Simulation summary

Within DFT-PBEsol, orthorhombic ZrAuGa intermetallic in Pnma is found to have a DOS within ~0.4 eV of EF of 0.390 states/eV per atom.

Within r²SCAN+SOC, a neutral magnesium self-interstitial in tetragonal Sr2MgAg3Bi4 intermetallic in P-4m2 (30-atom cell, from the pure elements) (remark: doubtful: it includes the strain energy of another functional's geometry) is found to have a ΔEf of 2.31 eV.

Within DFT-r2SCAN, the (110) face of tetragonal NbPt2 intermetallic in I4/mmm (11.9 Å film) is found to have a surface energy of 1.80 J m⁻².

Within DFT-r2SCAN, silicon at the tin position (11-fold site) in rhombohedral Sc2Rh3Sn2 intermetallic in R3m (1 in 8) is found to have a ΔE_sub of 0.23 eV.

Within r²SCAN+rVV10, manganese at the chromium position in tetragonal tantalum niobium chromium nitride (TaNb2CrN2) in P4/nmm (1 in 8) is found to have a ΔE_sub of 0.29 eV.

The (11-20) face of trigonal chromium titanium hafnium nitride (CrTiHfN3) in P3m1 (6.1 Å film) was studied in DFT-HSE06 (remark: not the ground state), where its calculated electronic band gap equals 0.00 eV.

Within SG4, a neutral cadmium antisite on the indium site in tetragonal CdIn2SiAs4 in I-42m (32-atom cell, from the pure elements) (remark: doubtful: it includes the strain energy of another functional's geometry) is found to have a ΔEf of 0.83 eV.

Within DFT-HSE06, Cd3Zn2Te5 in Cm is found to have a heat of formation of -0.60 eV per atom.

Within DFT-HSE06, a neutral In-on-Se antisite (next to 2 Cr and 2 In) in CrIn2Se4 in Imma (28-atom cell, from the pure elements) (remark: doubtful: it includes the strain energy of another functional's geometry) is found to have a ΔEf of 1.97 eV.

The (11-20) face of rhombohedral titanium indium nitride (Ti2InN) in R-3m (9.2 Å film) was studied in r²SCAN+SOC, where its DOS within ~0.2 eV of EF equals 0.536 states/eV per atom.

The (11-20) surface of Sr2AuN in R-3m (7.6 Å film) was studied in DFT-HSE06, where its calculated direct band gap equals 0.991 eV.

Within GW (G0W0@r²SCAN), K3GeSe3 in C2/m is found to have a calculated largest energy gap near the Fermi level of 3.733 eV and a calculated electronic gap between occupied and empty levels of 3.733 eV.